DFT results

Crystal	Space group	Case	Functional	Remark	Result
Pt4CuAl	Cmmm, no. 65	(131)-oriented surface	GGA-PBEsol	-	surface energy σ 1.81 J m-2
Gd2CuO4	I4/mmm	(105) surface	r2SCAN+U+rVV10	may be polar	surface energy σ 1.40 J m-2
Ag2BeSiTe4	I-4, no. 82	-	HSE	-	calculated bandgap energy 1.69 eV
Tb2CdS4	Pnma, no. 62	(010)-oriented surface	r²SCAN	-	surface energy σ 0.70 J m-2